Simulation summary

InB₄PSb₃As (P1, #1) was studied in PBEsol, where its cell volume per atom equals 18 Å³ per atom.
Within LDA, ordered Cs₀.₅Rb₀.₅BrF (I4mm, #107) is found to have a cell volume per atom of 27 Å³ per atom.
Be₂SnZn₂S₅ (Imm2, #44) was studied in optB88-vdW, where its cell volume per atom equals 19 Å³ per atom.
Within SCAN0, La3YS6 (P3m1) is found to have a cell volume per atom of 26 Å³ per atom.